{"compound": "low-cristobalite SiO2(101) (single-silanol coverage: 4.9 nm⁻²)", "system": "band of the torsion of OH bonded to Si (one mode per cell) at the reacting site after the step Hf-O-H* + AlMe3 → Hf-O-AlMe2* + CH4 (earlier: HfCl4 binds at O-H and loses Cl as HCl, then H2O replaces the grafted group's Cl with OH, releasing HCl (three times)), supercell cross-section 1.6 nm²", "method": "DFT-PBEsol", "remark": "not checked against measurements; the product may have lower forms; rough, from few k-points", "infrared intensity per cell, sum of the two in-plane polarizations [km/mol]": 210}